First-principles data

According to DFT-HSE06, monoclinic Zn$_2$Cd$_2$Se$_3$Te (C2, #5) (under biaxial strain of -0.5% in the (001) plane) has a mean atomic volume of 27.2 Å³/atom.

At the DFT-r2SCAN level, hexagonal Zr$_5$Sb$_4$ (P6$_3$/mcm, #193) (under biaxial strain of -2% in the (11$\bar{2}$0) plane) (remark: doubtful) shows a total energy per atom referenced to zero strain of 11.18 meV atom⁻¹.